Computed values

Q: What does r2SCAN+rVV10 give for a stack of α-In2Se3 (fourfold side down), α-In2Se3 (fourfold side down) and α-In2Se3 (fourfold side up) (bottom to top) in AbBcA BcCaB CbAaC stacking (atomic planes listed from the bottom, A/B/C for anions and a/b/c for cations) (remark: not checked against measurements)?
A: The cell parameter a (kept at the isolated-layer value) is 4.028 angstrom and the magnitude of the electrostatic potential step across a lone α-In2Se3 layer on this lattice is 1.364 V.

Task: estimate the one-shot HSE06 on r2SCAN+rVV10 orbitals and geometries result for a free-standing (110) film of 5 cation layers cut from zinc blende (F-43m) GaN (indexed on a 4.5 × 4.5 × 4.5 Å cell, bare) (remark: this method missed its lab check; the k-mesh can miss a band edge).
Answer: ionization energy from the bulk VBM averaged over both surfaces 6.80 eV

Task: estimate the HISS result for O-vacancy defect near the interface between HfO₂ and Si(001) (0.3 Å into the amorphous HfO2 from interface 1, the upper (001) face of Si against HfO2, at a site bonded to 1 Hf + 2 Si, Fermi level at the VBM of Si, against O2 molecules) (remark: one site in one model; a lower structure may be missing; not checked against measurements).
Answer: ΔE_f, charge state +2 5.20 eV

Task: estimate the CCSD(T)//PBE0-D3(BJ) result for the gas-phase reaction La(OEt)3 + NH3 → La(NH2)(OEt)2 + EtOH (remark: not checked against measurements; the saddle lies below the separated products; the reactants first form a complex; the barrier from the reactants' complex may be much higher).
Answer: Δ‡H (one step, 298 K, from separated reactants) -8.7 kJ mol⁻¹

Q: What does r2SCAN+rVV10 give for an anatase TiO₂ supercell of 8 formula units with 2 Y and 1 W substituting for Ti (lowest-energy configuration found, zero stress, space group P1, axes of the ideal anatase cell with a ≤ b) (remark: not checked against measurements; the anatase cell is partly reconstructed; from finite fields, so perhaps 2-3% low)?
A: The high-frequency dielectric constant along a is 4.95, the clamped-ion permittivity along the b axis is 5.13 and the high-frequency dielectric constant along c is 4.60.

Task: estimate the r2SCAN result for a Zn atom (with a share of the trapped electrons; neighbours O at 1.91 and 1.93 Å; nearest metal In at 2.62 Å; 4.95 Å from the defect) at interstitial H (charge -1; as a hydroxyl; nearest metals In at 2.6 Å, Zn at 2.6 Å, Ga at 2.7 Å, Ga at 2.8 Å and In at 3.0 Å) in amorphous InGaZnO₄ (remark: not checked against measurements; a learned potential made the glass; metals trap two of the electrons, and in HSE06 such forms are almost never as stable as charge +1; includes a lasting rearrangement of the glass; without the cell's charged background, about 0.2 eV higher per unit of positive charge; with the core hole its sign may differ).
Answer: ΔE_B(Zn 1s, initial state) with respect to the pristine-film Zn average 0.79 eV and initial-state Zn 1s core-level binding energy shift relative to the same atom in the defect-free structure 0.84 eV

Q: What does scalar-relativistic r2SCAN give for an isolated Li⁰–Pd⁰ atom pair (for the lowest-energy unrestricted determinant found)?
A: The excess of α over β electrons at an interatomic distance of 0.8 Å is 1, the excess of α over β electrons at an interatomic distance of 0.9 Å is 1, the excess of α over β electrons at an interatomic distance of 1 Å is 1, the excess of α over β electrons at an interatomic distance of 1.1 Å is 1, the excess of α over β electrons at an interatomic distance of 1.2 Å is 1 and the excess of α over β electrons at an interatomic distance of 1.3 Å is 1.

Q: What does transition-state theory with Eckart tunneling on ωB97M-V//ωB97X-D3(BJ) give for the protonolysis reaction MoOCl₄(g) + HCOOH(g) → MoO(HCOO)Cl₃(g) + HCl(g) (remark: this method missed its lab check on rates; overstated, as the saddle lies below the reactants)?
A: The log10 of the bimolecular rate constant in cm³/(molecule·s) at 100 °C (high-pressure limit) is -12.8, the log10 of the bimolecular rate constant in cm³/(molecule·s) at 200 °C (high-pressure limit) is -13.0, the log10 of the bimolecular rate constant in cm³/(molecule·s) at 300 °C (high-pressure limit) is -13.0 and the log10 of the bimolecular rate constant in cm³/(molecule·s) at 400 °C (high-pressure limit) is -13.1.

Q: What does r2SCAN give for slip on (010) with slip vector [100] in hafnium disilicide (HfSi₂) (#63) (1.55 Å gap between the atomic planes sheared past each other, b as the long axis and c as the short axis)?
A: The magnitude of the slip displacement vector is 3.657 angstrom.

Q: What does r2SCAN on HSE06 geometries give for Y at the In position in cubic indium sesquioxide (charge +1, spin 1/2, on the In site with 6 O at a mean 2.19 Å, about C2 symmetry, nucleus: In with 5 O at 2.10 to 2.20 Å, 2.53 Å from the atom with the most spin, mean of 2 alike) (remark: the isotropic part lacks core polarization)?
A: The isotropic part of the ¹¹⁵In hyperfine interaction is -136 MHz and the anisotropic ¹¹⁵In hyperfine interaction constant b (A∥ = a + 2b) is 1.19 MHz.

Q: What does PBEsol ΔSCF on HSE06 geometries give for an O atom (bonded to 2 Al at 1.70 to 1.75 Å and 1 In at 2.15 Å; 0.5 Å into the amorphous InGaZnO4 from the interface) in a stack of amorphous Al2O3 on amorphous InGaZnO4 (remark: atoms' shifts narrowly missed their lab check; one small model of the interface)?
A: The E_B − ⟨E_B⟩ for O 1s (average taken inside the amorphous InGaZnO₄) is -0.12 eV, the initial-state O 1s core-level shift with respect to the average line position inside the a-InGaZnO₄ is -1.18 eV and the final-state (relaxation) component of the O 1s chemical shift referenced to the mean peak position inside the amorphous InGaZnO₄ is 1.06 eV.

Task: estimate the HSE06 + Boltzmann transport with a constant relaxation time result for YCI (#12) (r²SCAN geometry, b < a < c setting) (remark: the same calculation in r2SCAN missed its lab check on Hall coefficients for a constant mean free path; without dispersion, so weakly bound layers or chains may lie too far apart; so anisotropic that a polycrystal's value can lie far from the mean; numerically unsure, as it hardly conducts in one direction).
Answer: direction-averaged initial slope dρ_H/dB of the ordinary Hall resistivity at 295 K (negative if electron-like) 17.6 ×10⁻¹⁰ m³/C